Simulation summary

According to r2SCAN shifted to the HSE06 gap, Sr2C3 (Fdd2) has a refractive index at 589 nm (along a) of 3.52, a refractive index at 589 nm (along b) of 3.07 and a refractive index at 589 nm (along c) of 2.41.

At the r2SCAN shifted to the HSE06 gap level, RbKNbF6 (P-31c) shows a refractive index at 589 nm (across c) of 1.45 and a refractive index at 589 nm (along c) of 1.43.

According to r2SCAN shifted to the HSE06 gap, GaInO$_3$ (R$\bar{3}$) has a refractive index at 589 nm (across c) of 2.03 and a refractive index at 589 nm (along c) of 2.01.

At the r2SCAN+rVV10 shifted to the HSE06 gap level, PdBF$_5$ (C2/c) shows a refractive index at 589 nm (perpendicular to the bc plane) of 1.48, a refractive index at 589 nm (along b) of 1.58 and a refractive index at 589 nm (along c) of 1.88.

At the r2SCAN+rVV10 shifted to the HSE06 gap level, RbTlCuCl4 (P21/m) shows a refractive index at 589 nm (perpendicular to the bc plane) of 1.92, a refractive index at 589 nm (along c) of 2.24 and a refractive index at 589 nm (along b) of 2.51.

According to r2SCAN+rVV10 shifted to the HSE06 gap, Rb2CdSnSe4 (I-42m) has a refractive index at 589 nm (across c) of 2.41 and a refractive index at 589 nm (along c) of 2.65.

According to r2SCAN shifted to the HSE06 gap, MgCu$_2$K$_3$Cl$_9$ (P$\bar{3}$m1) has a refractive index at 589 nm (across c) of 0.59 and a refractive index at 589 nm (along c) of 1.02.

According to r2SCAN+rVV10 shifted to the HSE06 gap, C18H26N6O10 (P-1) has a refractive index at 589 nm (at 26° from b) of 1.52, a refractive index at 589 nm (nearly perpendicular to the ab plane) of 1.77 and a refractive index at 589 nm (at 31° from a) of 1.82.

According to r2SCAN shifted to the HSE06 gap, BeBaAsH (P4/nmm) has a refractive index at 589 nm (across c) of 3.11 and a refractive index at 589 nm (along c) of 2.95.

According to r2SCAN shifted to the HSE06 gap, Ag$_2$GeF$_7$ (C2/c) has a refractive index at 589 nm (nearly perpendicular to the bc plane) of 1.48, a refractive index at 589 nm (along b) of 1.49 and a refractive index at 589 nm (at 7° from c) of 1.93.

According to r2SCAN+U shifted to the HSE06 gap, V$_5$Li$_4$O$_{10}$ (P1) has a refractive index at 589 nm (at 35° from a) of 2.19, a refractive index at 589 nm (at 25° from b) of 2.33 and a refractive index at 589 nm (at 26° from c) of 2.99.

According to r2SCAN+U shifted to the HSE06 gap, V$_2$MgO$_4$ (Cm) has a refractive index at 589 nm (at 51° from c) of 2.08, a refractive index at 589 nm (at 16° from a) of 2.16 and a refractive index at 589 nm (along b) of 2.24.

According to r2SCAN+U+rVV10 shifted to the HSE06 gap, TiMn$_3$O$_8$ (R$\bar{3}$m) has a refractive index at 589 nm (across c) of 2.75 and a refractive index at 589 nm (along c) of 2.15.

According to r2SCAN shifted to the HSE06 gap, Cu$_{10}$MgO$_{26}$P$_6$ (P$\bar{1}$) has a refractive index at 589 nm (nearly perpendicular to the ab plane) of 1.77, a refractive index at 589 nm (at 15° from a) of 1.89 and a refractive index at 589 nm (at 15° from b) of 1.92.

At the r2SCAN+rVV10 shifted to the HSE06 gap level, ordered Mg$_{0.25}$Hg$_{0.75}$Se (I$\bar{4}$2m) shows a refractive index at 589 nm (across c) of 2.96 and a refractive index at 589 nm (along c) of 2.95.

At the r2SCAN shifted to the HSE06 gap level, Ag$_5$SbS$_4$Br$_2$ (Amm2) shows a refractive index at 589 nm (along a) of 2.92, a refractive index at 589 nm (along b) of 2.91 and a refractive index at 589 nm (along c) of 2.94.

At the r2SCAN+rVV10 shifted to the HSE06 gap level, RbGdSiSe4 (P21) shows a refractive index at 589 nm (nearly perpendicular to the ab plane) of 2.33, a refractive index at 589 nm (along b) of 2.42 and a refractive index at 589 nm (at 6° from a) of 2.47.

At the r2SCAN+U shifted to the HSE06 gap level, Fe$_5$O$_4$F$_8$ (Cmmm) shows a refractive index at 589 nm (along a) of 2.57, a refractive index at 589 nm (along b) of 1.76 and a refractive index at 589 nm (along c) of 2.43.

According to r2SCAN+rVV10 shifted to the HSE06 gap, PdTl$_2$I$_2$Br$_4$ (C2/m) has a refractive index at 589 nm (at 6° from c) of 2.22, a refractive index at 589 nm (along b) of 2.29 and a refractive index at 589 nm (nearly perpendicular to the bc plane) of 2.13.

In experiments on CaB3O4(OH)3·H2O (P21/c), the refractive index is 1.592 (colemanite, at 589 nm). At the r2SCAN shifted to the HSE06 gap level, CaB$_3$O$_4$(OH)$_3$·H$_2$O (P2$_1$/c) shows a refractive index at 589 nm (at 27° from a) of 1.58, a refractive index at 589 nm (along b) of 1.59 and a refractive index at 589 nm (at 49° from c) of 1.62.

At the r2SCAN+rVV10 shifted to the HSE06 gap level, UZnCsTe$_3$ (Cmcm) shows a refractive index at 589 nm (along a) of 2.12, a refractive index at 589 nm (along b) of 2.58 and a refractive index at 589 nm (along c) of 3.21.

According to r2SCAN shifted to the HSE06 gap, V$_2$AgAsO$_8$ (P$\bar{3}$m1) has a refractive index at 589 nm (across c) of 2.04 and a refractive index at 589 nm (along c) of 2.14.

According to r2SCAN shifted to the HSE06 gap, PbLiP$_3$O$_9$ (P$\bar{1}$) has a refractive index at 589 nm (at 52° from a) of 1.71, a refractive index at 589 nm (at 39° from a) of 1.73 and a refractive index at 589 nm (at 47° from b) of 1.75.

According to r2SCAN shifted to the HSE06 gap, Th$_4$CeO$_{10}$ (R$\bar{3}$m) has a refractive index at 589 nm (across c) of 2.17 and a refractive index at 589 nm (along c) of 2.16.